DFT results

CoVHfSi₂ (I4̄m2, #119) by DFT (LDA) (remark: doubtful) -> E_f 0.0 eV/atom
Ni₃RuBaO₈ (R3̄m, #166) by DFT-PBEsol (remark: doubtful) -> E_f -1.2 eV/atom